Simulation summary

Formula & Space group & System & Method & Result & experiment \\
\hline
CuHg$_2$AlTe$_4$ & Pmn2$_1$, orthorhombic & uniaxially strained by -3% along [100], zero transverse strain & r2SCAN meta-GGA & optical transition energy (median) 3.663 eV; elastic strain energy 6.803 meV atom⁻¹; longitudinal stress in uniaxial tension (+) or compression (−) -2.310 GPa & - \\
Ge$_3$Hg$_3$Se$_5$Te & C2/m, monoclinic & - & r2SCAN meta-GGA & DOS near E$_F$ (about ±0.4 eV) 0.247 states/eV per atom & - \\
MnN$_2$Se$_2$ & P$\bar{3}$m1, trigonal & -3% (0001) biaxial strain & rev-vdW-DF2 & DOS near E$_F$ (about ±0.2 eV) 0.278 states/eV per atom; spin polarization near the Fermi level -47.17 %; largest single-site spin moment (m$_{max}$) 2.588 μB; elastic strain energy 9.255 meV atom⁻¹; average of the two in-plane principal stresses (tension taken as positive) -2.246 GPa & - \\
C$_{10}$H$_9$N$_3$ & P$\bar{1}$, triclinic & at 0.5 gigapascals & HSE06+D3 & theoretical smallest direct gap 3.621 eV; directionally averaged hole effective mass (harmonic mean) 3.154 m₀ & - \\
Li2MgSiS2Te2 & C2 & - & WC & heat of formation -0.88 eV per atom & - \\
Pb$_2$GeCl$_6$ & R$\bar{3}$m, rhombohedral & - & rVV10 & lowest ω$_{opt}$(Γ) (< 0 if imaginary) -75.93 cm^-1 & - \\
wurtzite InSb & P63mc & - & PET-OMat-S+D3(BJ) (machine-learned potential) & B$_0$ 38 GPa & InSb (phase not stated): bulk modulus 47.9 GPa (77.6 K, from single-crystal elastic constants) \\
TaMo$_7$ & P4/mmm, tetragonal & uniaxial [110] strain of -1.6% & SevenNet-0 (machine-learned potential) & atomic volume 16.1 Å3/atom & - \\